{"compound": "GeO4Sn2Zn", "space_group": "#8", "system": "pressure: 8 GPa", "method": "SCAN", "theoretical smallest direct gap [eV]": 1.396}
{"compound": "KPd2O3", "space_group": "R-3m", "method": "revTPSS", "theoretical smallest direct gap [eV]": 0.730}